Simulation summary

B3LYP-D4/C-PCM predicts that the TS of water-induced Ta–O bond cleavage in TaO(OH)2–OTaO(OH)2, a Ta2O5 cluster model, in aqueous solution (no further explicit waters, etchant at 1 mol/L, hydrolysis; at this point: Ta-O breaks) has a r(Ta–O_leaving) of 3.083 angstrom and a magnitude of the imaginary wavenumber of 68 cm⁻¹.